Simulation summary

1. Y₂CaTe₄ in P2/m, #10: Boltzmann equation in r2SCAN relative coherence contribution to the lattice thermal conductivity at 300 K (BTE, r2SCAN) 2.81 %, r2SCAN Boltzmann-transport lattice thermal conductivity anisotropy (highest/lowest direction) at 300 K 2.13, lattice contribution to the thermal conductivity along the least conducting axis at 300 K, calculated by solving the BTE with the r²SCAN functional 1.97 W/mK, mean relative phonon linewidth at 300 K (BTE, r2SCAN) 1.27 %, r²SCAN-calculated mean κ_ph at 300 K 3.24 W/mK
2. SnMgCu₂S₄ in P-42m, #111: r2SCAN r2SCAN-BTE phonon thermal conductivity at 300 K, maximised over all directions 6.21 W/mK
3. Pd5CuIn2 in P4/mmm: revTPSS heat of formation -0.5 eV per atom
4. Lu₄Ba₃O₉ in R3, #146: r2SCAN+rVV10 net magnetization 0.0 μ_B/atom
5. Zn₂HgS₃ in Fdd2, #43: r2SCAN, on the structure from r2SCANh, of the electrons alone, at long wavelengths refractive index n (r2SCAN) 2.525, birefringence calculated with r²SCAN 0.025
6. Cu2MgSiSeS3 in Cm: HSE06 heat of formation -0.8 eV per atom
7. Zr2Ge in I4/mcm, (112) surface: r2SCAN workfunction 3.5 eV
8. HgCr2O4 in Fd-3m, (311) surface: r2SCAN+U (remark: may be polar) E_surf 1.5 J/m2
9. Ca2Mn3O8 in C2/m: Slack's formula on r2SCAN+U's elastic constants phonon thermal conductivity at T = 300 K (Slack model) 7.3 W/mK
10. Sr4IrO6 in R-3c: r2SCAN calculated band gap E_g 0.1 eV
11. BeMgTe₂ in I-42d, #122: PBE0 calculated minimum direct band gap 3.51 eV, density 4.35 g cm⁻³, formation energy with respect to competing phases 40 meV/atom
12. In₃Mg₅ in Fmmm, #69: optB86b-vdW heat of formation -0.1 eV per atom